Computed values

Compound; Case; Method; Remark; Result
Si–N bond scission by aqueous HF/H3PO4 in the SiN_x model cluster SiF3-N(SiH3)2; 3 further explicit waters, etchant at 1 mol/L, its parts already together, associative path; LC-ωPBE-D3(BJ)/SMD//B3LYP-D4; "this method missed its lab check; another of the molecules may react from a side branch more easily; ωB97M-V's Si-N barriers are far below those from measured etch rates"; "overall free-energy barrier ΔG‡ (25 °C, largest climb from the reactants or any earlier minimum) 33.5 kJ/mol; common logarithm of the transition-state theory (TST) rate per bond per second with 1 molar pre-associated etchant at 25 °C 6.9"
water attack on cluster-modeled ZrO2 (Zr(OH)3-OZr(OH)3) with Zr-O bond rupture in aqueous solution; 3 further explicit waters, in pure water, hydrolysis; ωB97M-V/C-PCM//B3LYP-D4; "this method missed its lab check; the metal has fewer neighbors than in many solids, so may react far more easily than its film; the metal may hold too few waters; ωB97M-V's barriers on metals are below measured ones; forms with a further bridge, which can be much lower, were left out"; "overall free-energy barrier ΔG‡ (25 °C, largest climb from the reactants or any earlier minimum) 58.6 kJ/mol; per-bond log10 TST rate (rate in s⁻¹) in water alone at T = 25 °C 2.5"
Si-Si bond of SiF-Si at a corner of an H-terminated ten-atom silicon cluster (a (111) surface model), oxidized by the ClO⁻ anion in water; 3 further explicit waters, etchant at 1 mol/L, an alternative to the lowest path found, one-step oxidation; LC-ωPBE-D3(BJ)/SMD//B3LYP-D4; "this method missed its lab check; rough, as a constrained structure stands in for a saddle; only the oxidant's O transfer was searched, and its Cl transfer may be much faster"; overall free-energy barrier ΔG‡ (25 °C, largest climb from the reactants or any earlier minimum) 50.0 kJ/mol
Si–Ge bond cleavage in Si(OH)3-Ge(GeH3)3 (a cluster model of SiGe) by HF2⁻ in aqueous solution; 3 further explicit waters, etchant at 1 mol/L, associative path; ωB97M-V/SMD//B3LYP-D4; "this method missed its lab check; ωB97M-V's barriers for Ge and SiGe are far above those from measured etch rates"; "overall free-energy barrier ΔG‡ (25 °C, largest climb from the reactants or any earlier minimum) 50.7 kJ/mol; log₁₀(k_TST/s⁻¹) per bond (25 °C, [etchant] = 1 M) 3.9; log10 of the dilute-limit bimolecular TST rate constant per bond in M⁻¹ s⁻¹ at 25 °C 3.9"
aqueous F⁻-assisted H2O2 oxidation of the Si-H bond of SiH2(GeH3)-H, a cluster model for SiGe; 3 further explicit waters, etchant at 1 mol/L, its parts already together, multistep oxidation; r2SCAN-D4/SMD//B3LYP-D4; this method missed its lab check; "overall free-energy barrier ΔG‡ (25 °C, largest climb from the reactants or any earlier minimum) 77.9 kJ/mol; common logarithm of the transition-state theory (TST) rate per bond per second with 1 molar pre-associated etchant at 25 °C -0.9"
hydrolysis of the Si–O bond of Si(CH3)2F-OSiH3 (a low-k organosilicate cluster model) in aqueous solution; 3 further explicit waters, in pure water, associative path; ωB97M-V/SMD//B3LYP-D4; this method missed its lab check; "overall free-energy barrier ΔG‡ (25 °C, largest climb from the reactants or any earlier minimum) 94.8 kJ/mol; per-bond log10 TST rate (rate in s⁻¹) in water alone at T = 25 °C -3.8"
aqueous hydrolysis of the silicon–nitrogen bond by H2O in silicon nitride modeled as the SiF3-NHSi(NH2)3 cluster; 3 further explicit waters, in pure water, associative path; PBE0-D3(BJ)/SMD//B3LYP-D4; "this method missed its lab check; ωB97M-V's Si-N barriers are far below those from measured etch rates"; "overall free-energy barrier ΔG‡ (25 °C, largest climb from the reactants or any earlier minimum) 45.5 kJ/mol; per-bond log10 TST rate (rate in s⁻¹) in water alone at T = 25 °C 4.8"
aqueous oxidation of the Si-Si bond of Si(OSiH3)(SiH3)(OH)-SiH3 (a cluster model of silicon with oxygen) by peracetic acid; 3 further explicit waters, etchant at 1 mol/L, a second alternative to the lowest path found, one-step oxidation; LC-ωPBE-D3(BJ)/SMD//B3LYP-D4; this method missed its lab check; overall free-energy barrier ΔG‡ (25 °C, largest climb from the reactants or any earlier minimum) 102.0 kJ/mol